Simulation summary

Crystal, Case, Theory, Remark, Binding energy offset of the zinc 2p3/2 photoemission peak from the substrate's own peak [eV]
bare amorphous InGaZnO4 substrate, "surface Zn atom (bonded to 3 O, and to Cl of the adsorbate; 0.8 Å below the adsorbate-free surface's top heavy atom; one of 2 alike) beside reacted Cl2 (split into Cl (on Zn) and Cl (on O and Zn)), at a coverage of 0.86/nm²", PBEsol ΔSCF on r²SCAN+rVV10 geometries, "its lab check passed, but had no case like this; one small patch, and a learned potential made the glass; other products may be lower", 0.86